Computed values

SrCo6As4 in P-6m2; r²SCAN; shortest Co–As distance: 2.37 Å; shortest Sr–As distance: 2.92 Å